Computed values

rVV10 run on Ge2Bi3SbTe8 [P1, triclinic], neutral germanium antisite on the tellurium site (Ge(Te)) (site 8 of 8), 28-atom supercell, elemental reference states finished: defect formation energy = 1.80 eV
HSE06 run on In3Al2Sb5 [I-4m2], (100) surface, 9.0 Å film finished: average nearest-neighbour interatomic distance = 2.740 angstrom, slab thickness d between the centres of the outermost atoms = 7.660 angstrom, closest atom–atom distance = 2.641 angstrom
HSE06 run on ordered Mg0.5Zn0.5S0.75Te0.25 [Cm, monoclinic] finished: theoretical largest energy gap near the Fermi level = 2.233 eV, theoretical electronic gap between occupied and empty levels = 2.233 eV
LDA run on niobium tetratelluride [C2/c, monoclinic], palladium replacing niobium (Pd(Nb)), 1/6 substitution (remark: doubtful: it includes the strain energy of another functional's geometry) finished: energy of substitution = 2.32 eV
r2SCAN run on Ba4MgAg2 [P6_3/mmc, hexagonal] finished: average DOS within approximately ±0.4 eV of the Fermi level = 0.911 states/eV per atom
HSE06 run on thortveitite-type cobalt pyroarsenate(110) surface, 5.0 Å thick film finished: average nearest-neighbour interatomic distance = 1.742 angstrom, slab thickness d between the centres of the outermost atoms = 4.208 angstrom, closest atom–atom distance = 1.664 angstrom
r2SCAN run on CdHg3Zn2S6 [P3m1, trigonal], aluminum replacing zinc (Al(Zn)) (site 1 of 2), with 12.5% aluminum finished: a = 4.051 angstrom, cell length c = 20.16 angstrom, mean distance between the dopant and its 4 nearest neighbours = 2.327 angstrom, volume change per atom = 0.976 %
r2SCAN run on Zr6NO [R-3], neutral N vacancy, 32-atom cell finished: average outward movement of the atoms coordinating the defect site = 0.042 angstrom, maximum atomic displacement in the host lattice = 0.074 angstrom